monoclinic Al3Ga2InP6 (space group Cm), under uniaxial strain of -0.8% in the [001] direction; DFT-PBEsol; longest distance from P to its first shell of neighbours 2.527 Å; mean transverse strain 0.270 %
Ga2PAs (space group Cm), -3% biaxial strain in the (100) plane; DFT-r2SCAN; longest distance from P to its first shell of neighbours 2.356 Å; strain normal to the (100) plane 1.788 %
orthorhombic AlGaPt10P2 (space group Pmmm), under uniaxial strain of +1.5% in the [100] direction; DFT-PBEsol; longest distance from P to its first shell of neighbours 2.451 Å; mean transverse strain -0.572 %
AlB5N3P3 (space group Amm2), at 6 GPa; PBE+D3(BJ); longest distance from P to its first shell of neighbours 1.892 Å; change in volume -9.488 %